Computed values

With r2SCAN+rVV10, we obtain for the point defect Ag_i in monoclinic Li8Cd4InSn2SbTe16 [Pm, monoclinic] a difference in total cell magnetic moment (with minus without one interstitial Ag atom) of 0.00 Bohr magnetons.

Calculations on interstitial Ag in MgHfSe3 [Fddd] with r2SCAN+rVV10 yield a difference in total cell magnetic moment (with minus without one interstitial Ag atom) of 0.00 Bohr magnetons.